Simulation summary

PET-OMAD-S (machine-learned potential) run on ordered In0.2Al0.8P0.8Sb0.2 (R3m, #160) finished: bulk modulus = 71 GPa